First-principles data

compound	symmetry	theory	result
ZnMgSeS	P3m1, No. 156	AMSET without the carriers' screening of phonons (r2SCAN's bands fitted to HSE06's, with spin-orbit coupling)	ratio of POP to total scattering rate for electrons in the pristine crystal at T = 900 K 95 %; n-type power factor anisotropy at 900 K (AMSET, best-axis peak over worst-axis value at the same doping) 1.4; AMSET power factor at 900 K and optimal electron doping along the most favourable axis 4.5 μW/(cm K²); AMSET n-type conductivity at 900 K for n = 10¹⁹ cm⁻³ 64 S/cm; electron mobility at n = 10¹⁹ cm⁻³ and 900 K (AMSET) 40 cm2/V·s
ZrAl3-type InPd$_{3}$ (114) surface	-	r²SCAN	surface energy per unit area 1.32 J/m2